Compound; Space group; Theory; K_0 [GPa]
Sr6Fe5O15; P1; r2SCAN+U; 98
Rh2MoO6; P42/mnm; r2SCAN; 252
BaSrTeS; R3m; r2SCAN+rVV10; 41
Zr6CuTe2; P-62m; r2SCAN; 118